Simulation summary

P42/nmc-phase Hf0.5Zr0.5O2 whose cation sites are 9.38% Mg and whose O sites are 4.69% vacant, the vacancies compensating the dopant, fully relaxed, single Zr15Hf14Mg3O61 SQS
functional: DFT-LDA
remark: not checked against measurements
average high-frequency dielectric constant ε∞: 5.15

monoclinic (P21/c) HfO2 with Cd on 3.12% of the cation sites and compensating vacancies on 1.56% of the O sites, stress-free, one quasi-random Hf31CdO63 cell
functional: r²SCAN+rVV10
remark: not checked against measurements
average high-frequency dielectric constant ε∞: 4.55

polar orthorhombic (Pca21) ZrO2 with Nd on 12.5% of the cation sites and compensating vacancies on 3.12% of the O sites, stress-free, one quasi-random Zr28Nd4O62 cell
functional: r2SCAN meta-GGA
remark: not checked against measurements; the polar phase is strongly distorted
average high-frequency dielectric constant ε∞: 4.91

polar orthorhombic (Pca21) Hf0.5Zr0.5O2 with Sc on 12.5% of the cation sites and compensating vacancies on 3.12% of the O sites, stress-free, one quasi-random Hf14Zr14Sc4O62 cell
functional: DFT-LDA
remark: not checked against measurements; the polar phase is strongly distorted
average high-frequency dielectric constant ε∞: 5.24